DFT results

EAM (force field) run on γ-TiAl (P4/mmm) finished: min. optical phonon freq. at Γ (imag. as negative) = 161.2 cm-1
PBEsol run on Ba2ScTaO6 (Fm-3m), on the lattice of Ba2YTaO6 finished: min. optical phonon freq. at Γ (imag. as negative) = 78.09 cm-1, average electronic part of the relative permittivity = 5.020, long-wavelength index of refraction (isotropic average) = 2.241, linear birefringence (e-ray index minus o-ray index) = 0.000
MACE-MPA-0+D3(BJ) (machine-learned potential) run on Ge5SiN8 (I-4) finished: min. optical phonon freq. at Γ (imag. as negative) = 149.9 cm-1
MACE-MPA-0 (machine-learned potential) run on CoAsO3 (R3c) (remark: doubtful: it relaxed to a cell whose proportions differ from the given one's by over 8%) finished: min. optical phonon freq. at Γ (imag. as negative) = -77.96 cm-1